{"compound": "a-InGaO (In:Ga = 2:1)", "system": "O atom (of those within 4 Å) whose 1s level changes most at an O vacancy holding one H (charge -1; with two electrons trapped on metals)", "method": "r²SCAN", "remark": "such values missed their lab check; a learned potential made the glass; most sites may ionize in a larger cell; some sites aren't minima in HSE06; some sites include a lasting rearrangement of the glass; most sites are probably less stable than at charge +1", "mean absolute ¹⁷O NQCC (C_Q) of 23 oxygen sites [MHz]": 3.94, "minimum absolute nuclear quadrupole coupling constant C_Q of oxygen-17 among 23 sites [MHz]": 1.75, "maximum magnitude of the ¹⁷O quadrupolar coupling constant C_Q over 23 sites [MHz]": 5.39, "site-to-site variation in the absolute ¹⁷O quadrupole coupling constant C_Q (1σ, 23 sites) [MHz]": 1.27, "unsigned ¹⁷O QCC (C_Q), avg. of the 7 O(2 In, 1 Ga) sites [MHz]": 4.47, "unsigned ¹⁷O QCC (C_Q), avg. of the 3 O(2 In, 2 Ga) sites [MHz]": 3.74}